Computed values

[ωB97M-V//ωB97X-D3(BJ)] gas-phase dissociative electron attachment e⁻ + Ir(Me-amd)(CO)2 → Ir(CO)2⁻ + Me-amd, Me-amd: N,N'-dimethylacetamidinato (remark: not checked against measurements): minimum energy thermochemically required for the reaction at 0 K = 2.55 eV